DFT results

We ran DFT-PBEsol on a neutral palladium vacancy (V_{Pd}) (site 1 of 5) in Pt-Pd-Sn compound PtPd12Sn3 in P4/mmm (32-atom supercell, referenced to the pure elements) and found that its energy of formation is 1.47 eV.

We ran Stillinger-Weber (force field) on Hg2Zn6S6TeSe in Pm and found that its speed of sound (shear waves, polycrystal) is 2.216 km/s and its elastic Debye temperature θD is 263.6 K.

We ran DFT-HSE06 on the Fe-Co compound Fe3Co2 in I4/mmm (remark: doubtful: it includes the strain energy of another functional's geometry) and found that its ΔHf is -0.32 eV atom⁻¹.

We ran DFT-PBEsol on a neutral gallium-on-copper antisite (Ga_{Cu}) in chalcopyrite CuGaSe2 (periodic cell with 32 atoms) and found that its average outward relaxation of the first-neighbor shell around the defect is 0.123 Å and its largest displacement of a host atom is 0.125 Å.

When a neutral U vacancy in Cs2U2O7 in C2/m (33-atom cell) is calculated with DFT-PBEsol (remark: doubtful: the moment doesn't fit the electron count, so bands are partly filled on this k-mesh), the calculated widest band gap in the vicinity of the Fermi level is 0.879 eV and the calculated HOMO-LUMO gap is 0.000 eV.

When HfGeO4 in I41/amd is calculated with MACE-MPA-0 (machine-learned potential), the ΔHf is -2.76 eV atom⁻¹.

We ran HSEsol on the AlSiP3 (1 0 0) surface in Pnma (5.9 Å thick film) (remark: doubtful: the cells may differ in a second way, such as a distortion that only some of them made, so their differences needn't come from the stated change) and found that its VBM depth below vacuum is 5.65 eV.

We ran DFT-PBEsol on a substitutional bismuth impurity at the antimony site (Bi_{Sb}) in MgPt7Sb2P2 in C2/m (sublattice concentration 1/8) and found that its substitutional energy is 0.28 eV.